Computed values

r²SCAN run on amorphous In-Zn oxide (In:Zn = 1:3), Zn atom (bonded to 5 O at 1.95 to 2.39 Å), defect-free, quenched sample 1 (remark: such values missed their lab check; a learned potential made the glass) finished: quadrupole coupling C_Q of ⁶⁷Zn = -15.5 MHz, field-gradient asymmetry η = 0.36
DLPNO-CCSD(T)/CBS//B3LYP-D4 plus ωB97M-V/SMD solvation with no outer waters run on [Sn(H2O)5]²⁺ + NO3⁻ = [Sn(NO3)(H2O)3]⁺ + 2 H2O (aqueous), ligand, in any protonation state: nitrate (remark: the same calculation in ωB97M-V/SMD missed its lab check; the method's mean absolute error on like measurements is 9.5 log units) finished: log10 of the binding constant at 25 °C = 5.9
r2SCAN+rVV10 run on wurtzite Ga0.75Sc0.25N containing 4.17 at.% lanthanum relative to total cations, relaxed lattice parameters and positions (zero stress), one Ga34Sc12La2N48 SQS, no configurational averaging finished: effective coordination number of N = 3.8, mean bond length of N = 1.987 Å
r2SCAN+rVV10 run on a (100) superlattice of rutile TiO2 and HfO2, 2 and 2 cation planes in turn, stress-free, space group Pc, the ideal rutile cell's axes (remark: not checked against measurements; undoped rutile TiO2 comes out much too soft) finished: mean polar displacement of Ti along a = 0.000 Å, mean polar displacement of Ti along b = 0.007 Å, mean polar displacement of Ti along c = 0.199 Å
r2SCAN+rVV10 run on fluorinated α-Al2O3 (0001) surface with an F coverage of 15.3 nm⁻², ligand transfer F* + AlCl(CH3)2 → Cl* + AlF(CH3)2, which hands Cl to a top Al atom (originally bonded to 3 O and 3 F; already with 2 Cl in place of as many F), simulation cell with a 1.37 nm² cross-section parallel to the surface (remark: not checked against measurements) finished: adsorption energy before reaction (negative if bound) = -0.41 eV
r²SCAN run on zinc-blende BP in F-43m, Cr on B's site (remark: this charge state isn't settled) finished: distance from the Cr atom to its nearest neighbour, P (charge -1) = 2.09 Å, displacement of the Cr atom from the lattice site (charge -1) = 0.01 Å
r2SCAN+rVV10 run on wurtzite AlN with Yb on 4.17% of the cation sites, stress-free, one quasi-random Al46Yb2N48 cell (remark: this method missed its lab check) finished: optical permittivity perpendicular to c = 4.31, optical permittivity along c = 4.49
a collision-limit estimate on ωB97M-V//PBE0-D3(BJ) run on gas-phase reaction Si(NMe2) → Si + NMe2 (remark: not checked against measurements) finished: log10 of an upper bound on the high-pressure rate constant in s⁻¹ (200 °C) = -25.1, log10 of an upper bound on the high-pressure rate constant in s⁻¹ (300 °C) = -17.7, log10 of an upper bound on the high-pressure rate constant in s⁻¹ (400 °C) = -12.5
r2SCAN+rVV10 run on amorphous Si3N4 with 4.3 NH2 and 4.3 NH per nm², reaction N-[C6H12BO2]* + MoCl5 → N-MoCl4* + [C6H12BO2]Cl at a full inhibitor layer of pinacolborane (bound by HBpin + H* → BC6H12O2* + H2; 1.7 per nm²), less one molecule per cell,, 1.16 nm² cell (remark: one patch of a glass that a learned potential made; the slab has a lower form) finished: reacting B-Cl distance at the transition state = 1.89 Å, reacting Mo-N distance at the transition state = 2.10 Å, reacting B-N distance at the transition state = 2.25 Å, reacting Mo-Cl distance at the transition state = 2.52 Å
B3LYP-D4/C-PCM run on second transition state in the aqueous cleavage of the Si-O bond of SiH(OSiH3)2-OSiH3 (a cluster model of hydrogen silsesquioxane) by H3PO4, 3 further explicit waters, etchant at 1 mol/L, associative path; at this point: Si-O breaks and H transfer finished: Si-O distance (bond to the leaving group) = 1.868 Å, magnitude of the imaginary frequency = 506 cm-1
HSE run on Ni interstitial embedded within the layer of free-standing monolayer InSe (remark: such values missed their lab check) finished: transition level above valence band (+1/0) = 1.29 eV, transition level below conduction band (+1/0) = 0.98 eV, transition level relative to the vacuum level (+1/0) = -5.14 eV
RPBE + transition-state theory with a kT/h prefactor run on regular Si-N bond near the interface of nitrided SiO2 on Si(001), 1.5 Å into the amorphous SiO2 from interface 1, total charge 0, reaction: Si-N + H2 → Si-H + H-N (remark: one path at one site in one model; may include a change elsewhere in the stack; not checked against measurements) finished: log10 of the zero-point-corrected reverse rate per second (at 125 °C) = -7.0, log10 of the zero-point-corrected reverse rate per second (at 400 °C) = 1.4
r2SCAN+rVV10 run on clean (100) surface of TiN, MoOF4 adsorbed on a full inhibitor layer of butanethiol (bound by BuSH → C4H9S* + ½ H2; 5.6 per nm²), cell footprint 1.78 nm² (remark: its electronic state is in doubt; the adsorbed precursor is ionized, so this holds only at about one per cell; the reference layer relaxed to a lower form) finished: shortest distance from the molecule's Mo to an inhibitor's C = 3.35 Å, height of the precursor's Mo above the undisturbed layer's top heavy atom = 2.9 Å, net Bader charge of the adsorbed molecule = -0.41 e
r2SCAN ΔSCF on r2SCAN+rVV10 geometries run on amorphous SiO2 with 4.1 OH per nm², surface O atom (bonded to Si, and to Sn of the adsorbate; 0.4 Å below the adsorbate-free surface's top heavy atom; one of 3 alike) beside the adsorbed product of the step O-H* + (O)2Sn(NMe2)2* → (O)3Sn(NMe2)* + HNMe2 (earlier: Sn(NMe2)4 binds at O-H and loses NMe2 as HNMe2, then the grafted group loses NMe2 as HNMe2 to another O-H), coverage 0.69 per nm² (remark: its lab check passed, but had no case like this; one small patch, and a learned potential made the glass; the surface is metastable, as it has a lower form; the product may have lower forms) finished: core-level O 1s binding energy (from the vacuum level of the adsorbate-free surface, calibrated to one measured line) = 537.40 eV, core-level O 1s binding-energy shift (relative to the substrate's own line) = -0.81 eV, initial-state part of the O 1s shift (relative to the substrate's own line) = -0.28 eV, final-state (screening) part of the O 1s shift (relative to the substrate's own line) = -0.53 eV
r2SCAN-D4//ωB97X-D3(BJ) run on dissociative attachment process e + RuH2F2 → F + RuH2F⁻ in the gas phase (remark: not checked against measurements) finished: thermochemical threshold energy at 0 K = 3.08 eV
ωB97M-V/SMD//B3LYP-D4 run on the aqueous cleavage of the Ga-O bond of Ga(OH)2(H2O)-OGa(OH)2(H2O) (a cluster model of Ga2O3) by HO2⁻ (keeping its O-O bond), 3 further explicit waters, etchant at 1 mol/L, a path on which the metal first binds the new group (remark: this method missed its lab check; includes the metal's uptake of water; the metal may hold too few waters; forms with a further bridge, which can be much lower, were left out) finished: electronic energy of the third intermediate relative to the separated reactants (with the bond whole and a new group other than water on the metal) = -136.9 kJ/mol, electronic energy of the fourth transition state relative to the separated reactants (Ga-O breaks) = -97.9 kJ/mol, electronic energy of the product complex relative to the separated reactants = -114.6 kJ/mol
ωB97M(2)//PBE0-D3(BJ) run on gas-phase reaction TaF4(NEt2) → TaF4(NHEt) + C2H4 (remark: not checked against measurements) finished: activation enthalpy at 298 K (one step) = 288.6 kJ/mol
GGA-PBEsol run on P at the Cu Σ3 (112)[1-10] symmetric tilt GB (fcc), 1 solute atom per 0.63 nm² (remark: only its sign in r2SCAN was checked against measurements) finished: Rice-Wang change in the work of separation per solute atom (negative if embrittling) (solute at its most stable site on either fracture surface) = -0.88 eV
GGA-PBEsol run on Si/C co-substituted wurtzite AlN (4.17% of cation sites Si, 4.17% of anion sites C), relaxed lattice parameters and positions (zero stress), one Al46Si2C2N46 SQS, no configurational averaging (remark: the same calculation in r2SCAN+rVV10 missed its lab check) finished: optical permittivity perpendicular to c = 4.65, optical permittivity along c = 4.88
r2SCAN+rVV10 run on bare Al(111), N atom (in C6H18HfN3; bonded to 2 C and Hf; one of 2 alike) of the adsorbed product of the step Hf(NMe2)4 → Hf(NMe2)3* + NMe2*, coverage 0.91 per nm² (remark: the product may have lower forms) finished: bond length N-C = 1.45 Å, bond length N-Hf = 2.03 Å, height above the adsorbate-free surface's top heavy atom = 3.5 Å
LAK on r2SCAN geometries run on Mg-substituted GaN (P63mc, Ga-site dopant fraction 6.25%, dopant concentration 2.7×10²¹ cm⁻³), neutral dopants in a periodic supercell, undoped r2SCAN lattice parameters, without SOC (remark: not checked against measurements) finished: shift of the valence band edge on doping (aligned at the host's cores) = 0.103 eV, spectral weight kept by the valence band edge = 82 %, share of the valence band edge on Mg = 1.1 %, spin splitting of the valence band edge (minority minus majority) = 0.117 eV, shift of the conduction band edge on doping (aligned at the host's cores) = 0.180 eV, spectral weight kept by the conduction band edge = 97 %
r2SCAN+rVV10//rev-vdW-DF2 run on an adlayer of CH3C on Al-terminated θ-CuAl2(001), 1.46 nm² cell (remark: not checked against measurements; the surface itself rearranges) finished: mean formation energy per adsorbate (5.5 per nm², against CH4(g) and H2(g)) = 1.60 eV, mean formation energy per adsorbate (6.8 per nm², against CH4(g) and H2(g)) = 1.87 eV, mean formation energy per adsorbate (8.2 per nm², against CH4(g) and H2(g)) = 2.03 eV, mean formation energy per adsorbate (8.9 per nm², against CH4(g) and H2(g)) = 2.22 eV, mean formation energy per adsorbate (9.6 per nm², against CH4(g) and H2(g)) = 2.41 eV, mean formation energy per adsorbate (10.9 per nm², against CH4(g) and H2(g)) = 2.67 eV
r2SCAN+rVV10 run on initially bare ZrO2(-111) (monoclinic phase) + 0.8 HBr/nm² adsorbed, simulation cell with a 1.33 nm² cross-section parallel to the surface finished: highest occupied level of the slab (relative to vacuum) = -6.87 eV, lowest unoccupied level of the slab (relative to vacuum) = -2.92 eV
transition-state theory on PBE0-D3(BJ) run on the gas-phase reaction Al(OiPr)3 + H2S → Al(OiPr)2(SH) + iPrOH (remark: not checked against measurements; the saddle lies below the separated products; the reactants first form a complex; the barrier from the reactants' complex may be much higher) finished: log10 of the rate per molecule in s⁻¹ under 100 Pa of the co-reactant (200 °C) = 6.1, log10 of the rate per molecule in s⁻¹ under 100 Pa of the co-reactant (300 °C) = 5.5, log10 of the rate per molecule in s⁻¹ under 100 Pa of the co-reactant (400 °C) = 5.0
ωB97M-V without VV10//ωB97X-D3(BJ) run on gaseous SiI3, name: triiodosilyl radical (remark: not checked against measurements) finished: mean static electronic polarizability = 20.6 Å³
r²SCAN run on O at the coincidence boundary between Cu (111) and 3C-SiC (-1-1-1) terminated by C, lowest-energy site, one solute atom per 0.72 nm², 13:9 surface unit cell match, twist angle 13.9°, SiC strain -1.4% and -1.4% (remark: an idealized interface, with no sites tried inside the SiC) finished: shortest O-C distance from the solute = 1.45 Å, shortest O-Cu distance from the solute = 1.97 Å, Bader charge of the O solute = -1.06 e, Hirshfeld magnetic moment of the O solute = 0.00 μB, Voronoi volume of the O solute = 11.0 Å³
r²SCAN run on amorphous multicomponent oxide with In, Ga and Zn cations in a mole ratio of 2:2:1, In atom (bonded to 6 O; 3.75 Å from the defect) at interstitial H (charge -1; as H on metal; nearest metals In at 1.7 Å, Ga at 2.5 Å, Ga at 2.6 Å, Zn at 3.2 Å and Ga at 3.3 Å) (remark: not checked against measurements; a learned potential made the glass; usually not the lowest form at this charge; includes a lasting rearrangement of the glass; without the cell's charged background, about 0.2 eV higher per unit of positive charge; with the core hole its sign may differ) finished: initial-state In 1s binding-energy shift (relative to its element's mean in the defect-free film) = -0.22 eV, initial-state In 1s binding-energy shift (relative to the same atom without the defect) = -0.03 eV
RPBE run on S substituting for Al at the coincidence interface of Al3Sc(111) with Ru(0001), one solute atom per 0.87 nm², matched at 3:13 surface cells, rotated by 16.1°, Ru strained by 2.7% and 2.7% (remark: the same calculation in r2SCAN missed its lab check; an idealized interface, with no sites tried inside the Ru; the two sides sheared, so it depends on the coverage; the conductor would break within itself first) finished: Rice-Wang change in the work of separation per solute atom (negative if embrittling) (solute on the Al3Sc fracture surface) = -0.81 eV
B3LYP-D4/C-PCM with 12 explicit outer waters run on aqueous [GaF2(OH)(H2O)3] complex, S = 0 state in an octahedral environment finished: mean bond length from Ga to F = 1.915 Å, mean bond length from Ga to hydroxide = 1.912 Å, mean bond length from Ga to water = 2.068 Å, number of hydrogen bonds donated to the outer waters = 6, number of hydrogen bonds accepted from the outer waters = 7
HSE06-D3//r2SCAN+rVV10 run on Hf(NMe2)4 adsorbed on hydroxylated monoclinic HfO2(001), with 7.6 bridging OH per nm², coverage 0.95 per nm², intact (remark: not checked against measurements; at best metastable, as a reacted form is lower in r2SCAN+rVV10) finished: adsorption energy (negative if bound) = -2.50 eV
optB88-vdW//rev-vdW-DF2 run on CCN adsorbate on the Al/Rh-terminated RhAl(110) facet (remark: the same calculation in rev-vdW-DF2 missed its lab check) finished: formation energy (against CH4(g), NH3(g) and H2(g)) = 4.60 eV
LDA run on TiO2 in the anatase structure, (001) film strained 50% of the way to the lattice of SrRuO3, space group I41/amd, the ideal anatase cell's axes a ≤ b (remark: the same calculation in PBEsol on the r2SCAN+rVV10 structure missed its lab check) finished: optical permittivity along a = 6.94, optical permittivity along b = 6.94, optical permittivity along c = 6.40